{"compound": "triclinic SiGe3S4Se4", "space_group": "P1", "method": "PET-OMat-S (machine-learned potential)", "average volume per atom [A^3/atom]": 27.3}